Computed values

Formula  Space group  System  Theory  Remark  Interatomic distance of the most elongated Zr-O neighbor pair at 32.5% strain in tension [Å]  Interatomic distance of the most elongated Zr-O neighbor pair at 35% strain in tension [Å]  Interatomic distance of the most elongated Zr-O neighbor pair at 37.5% strain in tension [Å]  Interatomic distance of the most elongated Zr-O neighbor pair at 40% strain in tension [Å]
zirconium oxide ZrO2  P4_2/nmc  tetragonal cell, [100] tension, otherwise stress-free  r2SCAN  past the first instability in r2SCAN  3.387  3.427  3.469  3.505